Within r2SCAN, three-coordinated Ge defect (2 × Ge, 1 × O neighbors) near the interface of Ge(001) with SiO2 (0.6 Å into the Ge from interface 1, total charge 0, reaction: Ge• + H2O → Ge-OH + H) (remark: one path at one site in one model; the bonds that change differ from those named; the released atom ends up bonded, not free; not checked against measurements) is found to have a transition-state energy relative to the isolated neutral dangling bond and gas-phase H2O of 0.79 eV and a final-state energy relative to the isolated neutral dangling bond and gas-phase H2O of 0.53 eV.